Calculated properties

Formula & Case & Functional & Remark & Barrier height referenced to the adsorbed state [eV] & TS energy vs. separated reactants [eV] & Backward reaction barrier [eV] \\
\hline
clean InAs(110) & reaction NH3 → NH2* + H* (dissociative adsorption), lateral cell area of 1.57 nm² & RPBE//r²SCAN+rVV10 & r2SCAN+rVV10 missed its lab check on barriers & 2.03 & 1.41 & 0.39 \\